First-principles data

crystal & symmetry & method & remark & total magnetic moment per atom [Bohr magnetons per atom] \\
\hline
Al3B2P5O20 & P2_1, No. 4 & DFT-r2SCAN & - & 0.00 \\
LiF & Fm-3m & PBE0 & - & 0.00 \\
CdCr2Te4 & Fd-3m, No. 227 & r2SCANh & - & 0.86 \\
NdVO4 & I4_1/amd, No. 141 & r2SCAN+rVV10 & 4f moments left out & 0.00 \\
Au7P10I & P-62m, No. 189 & DFT-r2SCAN & - & 0.00 \\
Ba5PdZn4 & P-1, No. 2 & DFT-r2SCAN & - & 0.00 \\
SnCl2 & Pmc21 & r2SCAN+rVV10 & - & 0.00 \\
Co2Al4Si & C2/m, No. 12 & DFT-r2SCAN & - & 0.00 \\